Formula, Symmetry, Functional, net magnetization [μB per atom]
CuAs2O6, C2/m, r²SCAN+U, 0.00
ScZr3C2ON, Pm, r²SCAN, 0.00
Ge4Te3Se, P2/c, r²SCAN+rVV10, 0.00
Hf3SnO8, P2, r²SCAN+rVV10, 0.00